Computed values

r²SCAN run on InGeSiSb (space group Cc, no. 9) finished: net spin moment = 0.00 Bohr magnetons per atom
GGA-PBEsol run on CsCa2Cu9As5 (space group P-6m2) finished: net spin moment = 0.00 Bohr magnetons per atom
r²SCAN+rVV10 run on ordered Ac₂Te₀.₅S₂.₅ (space group Cc, no. 9) finished: net spin moment = 0.00 Bohr magnetons per atom
r²SCAN+rVV10 run on Fe2Ga2S5 (space group P-3m1) finished: net spin moment = 0.00 Bohr magnetons per atom